DFT results

Calculations on the reaction RuCpEt(CO)2 → Ru(C5H5)Et(CO)* + CO (RuCpEt(CO)2 = dicarbonyl(cyclopentadienyl)(ethyl)ruthenium) at a full inhibitor layer of bis(dimethylamino)dimethylsilane (bound by SiMe2(NMe2)2 + H* → SiC4H12N* + C2H7N; 2.1 per nm²) on non-crystalline SiO2 with 4.1 surface OH groups per square nanometer (lateral cell area: 1.45 nm²) with r2SCAN+rVV10 (remark: not checked against measurements; from a constrained structure, not a true saddle; one patch of a glass that a learned potential made; the slab has a lower form) yield a transition-state energy (relative to the separated reactants) of 2.08 eV, an activation barrier (from the adsorbed state) of 2.86 eV and a shift of the transition-state energy by the inhibitor (inhibited less uninhibited surface, each at its best site) of 0.74 eV.
With transition-state theory on rev-vdW-DF2//r2SCAN+rVV10, we obtain for tetraisopropoxohafnium adsorbed on non-crystalline HfO2 with 6.7 surface OH groups per square nanometer (lateral cell area: 2.39 nm²) (remark: not checked against measurements; one patch of a glass that a learned potential made) a Arrhenius activation energy of molecular desorption (250 °C) of 2.80 eV, a log10 of the rate constant of molecular desorption in s⁻¹ (150 °C) of -9.9, a log10 of the rate constant of molecular desorption in s⁻¹ (250 °C) of -3.5, a log10 of the rate constant of molecular desorption in s⁻¹ (350 °C) of 0.8 and a log10 of the rate constant of molecular desorption in s⁻¹ (450 °C) of 3.9.
With r2SCAN+rVV10, we obtain for the reaction Ru(PhEt)(Et-chd) → Ru(PhEt)* + Et-chd* (Ru(PhEt)(Et-chd) = (1-ethyl-1,4-cyclohexadiene)(ethylbenzene)ruthenium) at a full inhibitor layer of butanethiol (bound by BuSH → C4H9S* + ½ H2; 6.1 per nm²), less one molecule per cell, on Cu(111) (clean surface) (lateral cell area: 1.48 nm²) (remark: not checked against measurements; a surface atom is drawn up, over an unknown barrier; from a constrained structure, not a true saddle; its electronic state is in doubt; the inhibitors move aside, over an unknown barrier) a transition-state energy (relative to the separated reactants) of 3.83 eV, an activation barrier (from the adsorbed state) of 4.51 eV and a shift of the transition-state energy by the inhibitor (inhibited less uninhibited surface, each at its best site) of 4.11 eV.
Calculations on the reaction Ru(EtCp)2 → Ru(EtCp)* + EtCp* (Ru(EtCp)2 = bis(ethylcyclopentadienyl)ruthenium) at a full inhibitor layer of trimethoxy(propyl)silane (bound by Si(nPr)(OMe)3 → SiC6H15O3* + ½ H2; 1.4 per nm²) on bare Co(0001) (1.47 nm² cell, gas at 10 Pa) with transition-state theory on optB88-vdW//r2SCAN+rVV10 (remark: not checked against measurements; from a constrained structure, not a true saddle; the product can fall back, so it assumes a further step that takes 1 s; with estimated vibrations) yield a log10 of the net rate per site in s⁻¹, ignoring competing reactions (150 °C) of -3.6, a log10 of the net rate per site in s⁻¹, ignoring competing reactions (250 °C) of -5.4 and a log10 of the net rate per site in s⁻¹, ignoring competing reactions (350 °C) of -6.6.
With transition-state theory on rev-vdW-DF2//r2SCAN+rVV10, we obtain for Mo(CO)6 adsorbed on a full inhibitor layer of methanethiol (bound by MeSH → CH3S* + ½ H2; 6.2 per nm²), less one molecule per cell, on TiN (100), bare (lateral cell area 1.78 nm², under 10 Pa of gas) (remark: not checked against measurements; with estimated vibrations) a log10 of the equilibrium fractional coverage by the intact molecule, ignoring reactions (250 °C) of -10.4.
With r2SCAN+rVV10, we obtain for the reaction Hf(OiPr)4 → Hf(OiPr)3* + OiPr* (Hf(OiPr)4 = tetraisopropoxohafnium) at a full inhibitor layer of aniline (bound by aniline → C6H6N* + ½ H2; 2.7 per nm²), less one molecule per cell, on W(110) (clean surface) (lateral cell area: 1.48 nm²) (remark: an unconfirmed saddle) a reacting Hf-O distance at the transition state of 3.03 Å, a reacting Hf-W distance at the transition state of 2.99 Å and a reacting O-W distance at the transition state of 1.96 Å.
With transition-state theory on r2SCAN+rVV10, we obtain for the reaction Ru(EtCp)2 → C14H17Ru* + H* (by C-H scission; Ru(EtCp)2 = bis(ethylcyclopentadienyl)ruthenium) at a full inhibitor layer of (dimethylamino)trimethylsilane (bound by SiMe3(NMe2) → SiC4H12N* + CH3*; 1.1 per nm²) on clean WC(0001) (W-terminated) (lateral cell area 0.88 nm², under 10 Pa of gas) (remark: not checked against measurements; an unconfirmed saddle; crowded by its periodic images; with estimated vibrations) a Arrhenius activation energy of the reaction from the adsorbed state (250 °C) of 0.49 eV, a log10 of the prefactor of the reaction from the adsorbed state in s⁻¹ (250 °C) of 13.4 and a log10 of the rate constant of the reaction from the adsorbed state in s⁻¹ (250 °C) of 8.7.
Calculations on H2 adsorbed on Si(100)-(2×1), with one H on each dimer atom, carrying the product of Ru(PhEt)(Et-chd) → Ru(PhEt)* + Et-chd (lateral cell area: 1.18 nm²) with transition-state theory on rev-vdW-DF2//r2SCAN+rVV10 (remark: not checked against measurements; the precursor's own reaction is doubtful) yield a Arrhenius activation energy of molecular desorption (250 °C) of 0.00 eV, a log10 of the rate constant of molecular desorption in s⁻¹ (150 °C) of 12.5, a log10 of the rate constant of molecular desorption in s⁻¹ (250 °C) of 12.5, a log10 of the rate constant of molecular desorption in s⁻¹ (350 °C) of 12.5 and a log10 of the rate constant of molecular desorption in s⁻¹ (450 °C) of 12.4.
With r2SCAN+rVV10, we obtain for the reaction CoCp2 → C10H9Co* + H* (by C-H scission; CoCp2 = bis(cyclopentadienyl)cobalt) at a full inhibitor layer of bis(dimethylamino)dimethylsilane (bound by SiMe2(NMe2)2 → SiC6H17N2* + ½ H2; 1.9 per nm²) on bare Ru(0001) (1.57 nm² cell) (remark: the inhibitors move aside, over an unknown barrier) a reacting C-H distance at the transition state of 1.54 Å, a reacting H-Ru distance at the transition state of 1.62 Å and a reacting C-Ru distance at the transition state of 2.06 Å.
Calculations on the reaction [C6H6N]* + Ru(EtCp)2 → EtCp* + [C6H6N]Ru(EtCp) (Ru(EtCp)2 = bis(ethylcyclopentadienyl)ruthenium) at a full inhibitor layer of aniline (bound by aniline → C6H6N* + ½ H2; 4.3 per nm²) on bare NiAl(110) (0.92 nm² cell) with r2SCAN+rVV10 (remark: not checked against measurements; a structure isn't fully relaxed; a surface atom is drawn up, over an unknown barrier; from a constrained structure, not a true saddle) yield a transition-state energy (relative to the separated reactants) of 4.88 eV and an activation barrier (from the adsorbed state) of 5.64 eV.
With optB88-vdW//r2SCAN+rVV10, we obtain for the reaction MoH2(C5H5)* + H2 → MoH3* + CpH on amorphous Al2O3 with 7.2 OH per nm², carrying the product of O-H* + MoCp2H2 → O-MoH2(C5H5)* + CpH (lateral cell area: 1.11 nm²) (remark: not checked against measurements; one patch of a glass that a learned potential made; the slab has a lower form) a reaction energy (from the separated reactants to the adsorbed products) of 0.53 eV, a reaction energy (from the separated reactants to the separated products) of 3.17 eV, a reaction energy (from the separated reactants to the separated products, with the surface annealed) of 2.89 eV and a desorption energy of the gaseous product of 2.64 eV.
With optB88-vdW//r2SCAN+rVV10, we obtain for an inhibitor layer of bis(dimethylamino)dimethylsilane (bound by SiMe2(NMe2)2 + H* → SiC4H12N* + C2H7N) on amorphous MoO3 with 4.1 OH per nm² (a model of molybdenum's native oxide) (1.46 nm² cell) (remark: r2SCAN+rVV10 missed its lab check on layers' densities and losses; one patch of a glass that a learned potential made; this layer may not form) a saturation coverage (until sites run out or further molecules gain over 0.7 eV less than the first) of 2.0 molecules per nm².
With transition-state theory on r2SCAN+rVV10, we obtain for the reaction N-H* + Mo(PhEt)2 → N-Mo(PhEt)(PhEt·H)* (Mo(PhEt)2 = bis(ethylbenzene)molybdenum) on Si3N4 (amorphous, 4.3 F and 4.3 NH per nm² of surface) (lateral cell area 1.16 nm², under 10 Pa of gas) (remark: this method missed its lab check on sticking probabilities; a lower path may exist; a structure isn't fully relaxed; crowded by its periodic images; its edge-sharing tetrahedra may be unusually reactive; one patch of a glass that a learned potential made; the product can fall back, so it assumes a further step that takes 1 s; the slab has a lower form; with estimated vibrations) a log10 of the net rate per site in s⁻¹, ignoring competing reactions (150 °C) of -19.0, a log10 of the net rate per site in s⁻¹, ignoring competing reactions (250 °C) of -18.5, a log10 of the net rate per site in s⁻¹, ignoring competing reactions (350 °C) of -18.0 and a log10 of the net rate per site in s⁻¹, ignoring competing reactions (450 °C) of -17.7.
Calculations on tricarbonyl(2,3-dimethylbutadiene)ruthenium adsorbed on hydroxylated wurtzite ZnO(0001) (5.6 bridging OH/nm²) (lateral cell area 1.08 nm², under 10 Pa of gas) with transition-state theory on rev-vdW-DF2//r2SCAN+rVV10 (remark: not checked against measurements; a lower, reacted state exists; the polar slab has an unscreened field) yield a log10 of the equilibrium fractional coverage by the intact molecule, ignoring reactions (250 °C) of -8.9.
With transition-state theory on rev-vdW-DF2//r2SCAN+rVV10, we obtain for the reaction Ru(chd)(cymene·H)* + H2 → RuH(chd)* + cymene·H2 (with further changes of bonds) on amorphous WO3 with 4.1 OH per nm² (a model of tungsten's native oxide), carrying the product of O-H* + Ru(cymene)(chd) → O-Ru(chd)(cymene·H)* (1.46 nm² cell, gas at 10 Pa) (remark: not checked against measurements; one patch of a glass that a learned potential made; other bonds change too) a Arrhenius activation energy of desorption of the gaseous product (250 °C) of 1.38 eV and a log10 of the rate constant of desorption of the gaseous product in s⁻¹ (250 °C) of 6.3.
With rev-vdW-DF2//r2SCAN+rVV10, we obtain for the reaction MoCl5 → MoCl4* + Cl* at a full inhibitor layer of aniline (bound by aniline → C6H6N* + ½ H2; 2.4 per nm²), less one molecule per cell, on bare Ta(110) (1.23 nm² cell) (remark: not checked against measurements; its electronic state is in doubt) a transition-state energy (relative to the separated reactants) of -6.29 eV, an activation barrier (from the adsorbed state) of 0.33 eV and a reaction energy (from the separated reactants to the adsorbed products) of -6.47 eV.
With transition-state theory on r2SCAN+rVV10, we obtain for the reaction C4H12NSi* + H2O → C4H13NSi + OH* at a full inhibitor layer of bis(dimethylamino)dimethylsilane (bound by SiMe2(NMe2)2 → SiC4H12N* + C2H6N*; 1.3 per nm²) on clean C54-TiSi2(001) surface (lateral cell area 1.57 nm², under 10 Pa of gas) (remark: this method missed its lab check on layers' densities and losses; the slab has a lower form) a Arrhenius activation energy of the reaction from the adsorbed state (250 °C) of 0.49 eV, a log10 of the prefactor of the reaction from the adsorbed state in s⁻¹ (250 °C) of 12.5, a log10 of the rate constant of the reaction from the adsorbed state in s⁻¹ (250 °C) of 7.8, a log10 of the reverse rate constant in s⁻¹ (250 °C) of 2.5, a Arrhenius activation energy of desorption of the gaseous product (250 °C) of 1.12 eV and a log10 of the prefactor of desorption of the gaseous product in s⁻¹ (250 °C) of 19.2.